Computed values

According to r2SCAN meta-GGA, the (100) surface plane of NaCl-type barium monoxide has an ionisation potential from a semi-local functional of 3.12 eV and a semi-local DFT electron affinity (EA) of 0.74 eV. Experimentally, BaO (Fm-3m) has an ionisation energy of 5 eV (photoemission threshold) and an electron affinity of 0.57 eV. At the r2SCAN+rVV10 level, the (001) surface plane of NaCa2IO6 [P21/c] shows an ionisation potential from a semi-local functional of 4.82 eV and a semi-local DFT electron affinity (EA) of 1.07 eV.